crystal & space group & case & method & remark & result \\
\hline
Pt$_3$In & P6$_3$/mmc & (0001) slab, slab thickness = 9.2 Å & WC & - & density of states within about 0.2 eV of the Fermi level 1.120 states/eV per atom \\
TaW$_4$Mo & P2$_1$/m & - & rev-vdW-DF2 & - & density of states within about 0.4 eV of the Fermi level 0.421 states/eV per atom \\
La3In4Ge & I4/mcm & - & HSE03 & doubtful: the cell's symmetry or starting geometry may have kept it from a lower structure & density of states within about 0.4 eV of the Fermi level 0.542 states/eV per atom \\
NaZnP & P63/mmc & Ga substituting for Zn, 1 in 8 & DD-RSH-CAM & - & computed gap between filled and empty levels 0.000 eV \\
MgCu$_2$SiSe$_4$ & I$\bar{4}$2m & - & GGA-PBEsol & - & computed band gap 0.78 eV \\
Pt$_2$Ni$_2$Cu$_5$Al & C2 & (100) slab, slab thickness = 6.3 Å & r2SCAN meta-GGA & - & work function 5.00 eV \\
CsCo$_2$P$_2$ & I4/mmm & - & MGGAC & - & density of states within about 0.2 eV of the Fermi level 0.476 states/eV per atom \\
Ti$_2$Si$_3$ & P6$_3$/mmc & substitutional W on the Ti site, 1 out of 16 & HSE06 hybrid DFT & - & density of states within about 0.4 eV of the Fermi level 0.405 states/eV per atom \\
ordered In$_{0.5}$Ga$_{0.5}$Te & P3m1 & 2D slab, 2 monolayers & HLE17 & doubtful & electron affinity 5.08 eV \\
NdNi2GeSb & P4/nmm & - & GGA-PBEsol & - & density of states within about 0.4 eV of the Fermi level 1.599 states/eV per atom; spin polarisation near the Fermi level 64.68 %; largest spin moment on one atom 3.011 μB \\
Zr2Ti3Ge4 & P21/c & - & HISS & - & computed band gap 0.00 eV \\
Rb$_2$ZnGe & Cmcm & neutral interstitial Li atom, 32-atom supercell, elemental reference states & WC & doubtful: it includes the strain energy of another functional's geometry & formation energy 0.78 eV \\